First-principles data

Crystal & Space group & System & Method & Remark & Result \\
\hline
PtS$_{3}$Se$_{3}$Sn$_{2}$ & P3m1, No. 156 & - & HSE06+D3(BJ) & - & calculated widest gap in the density of states around E$_{F}$ 0.818 eV; calculated energy separation between the highest filled and lowest empty states 0.818 eV \\
Hf3V2S10 & C2/m & sheet, 1 layer & DFT-r2SCAN & - & WF 6.31 eV \\
Al4GeSiO10 & Amm2 & neutral O vacancy (site 1 of 6), 48-atom cell, from the pure elements & vdW-DF-C09 & doubtful: it includes the strain energy of another functional's geometry & E$_{f}$ 6.15 eV \\
GaKSe$_{2}$ & C2/c, No. 15 & - & PET-OMat-S (machine-learned potential) & - & cell volume per atom 31.7 A^3/atom \\
CrO$_{4}$Sr & Imma, No. 74 & - & CHGNet 0.3.0 (machine-learned potential) & - & isotropic shear modulus μ (Hill approximation) 9.60 GPa; E$_{VRH}$ 25.63 GPa; maximum zone-centre phonon frequency ω$_{max}$ of the modelled cell 817.1 1/cm; Poisson's ratio (Voigt–Reuss–Hill average) 0.335; aggregate compressional wave velocity V$_{P}$ 3.347 km s⁻¹; polycrystalline transverse sound velocity 1.666 km s⁻¹ \\
Cd$_{2}$MgO$_{4}$Zn & C2/m, No. 12 & neutral Cd$_{\mathrm{Zn}}$ defect, supercell size: 32 atoms & DFT-HSE06 & - & calculated widest gap in the density of states around E$_{F}$ 2.036 eV; calculated energy separation between the highest filled and lowest empty states 2.036 eV \\
(010)-oriented Ag$_{2}$Se$_{3}$Si surface & P2$_{1}$/c, No. 14 & 6.9 Å slab & r2SCAN+rVV10 & - & IP 5.65 eV \\
HgMg$_{4}$SeTe$_{4}$ & Imm2, No. 44 & - & DFT-HSE06 & - & cell volume per atom 32.6 A^3/atom \\
(10$\bar{1}$0)-oriented Al$_{3}$Ge$_{2}$Mg$_{3}$Pt surface & P$\bar{6}$2m, No. 189 & 5.8 Å slab & r2SCAN+SOC & - & WF 4.15 eV \\
Co$_{3}$FeHf$_{2}$Ni$_{3}$ & P1, No. 1 & - & OFR2 & doubtful: it includes the strain energy of another functional's geometry & mixing energy relative to Hf$_{2}$FeCo$_{6}$ and Hf$_{2}$FeNi$_{6}$ in the C2/m structure 15.34 meV/atom \\
Cu$_{3}$Mg$_{2}$Pd$_{3}$ & Pmmm, No. 47 & Ag$_{\mathrm{Cu}}$ defect (next to 4 Cu, 4 Mg and 4 Pd), 1 in every 12 substituted & DFT-r2SCAN & - & near-Fermi-level density of states (DOS, window half-width ≈ 0.4 eV) 0.233 states/eV per atom \\
(11$\bar{2}$0)-oriented AgF$_{2}$Rb surface & R$\bar{3}$m, No. 166 & 12.3 Å slab & DFT-PBEsol & - & nearest-neighbor distance averaged over all atoms 2.173 Å; film thickness measured between the outermost atomic centers 10.09 Å; minimum atomic pair distance r$_{min}$ 2.006 Å \\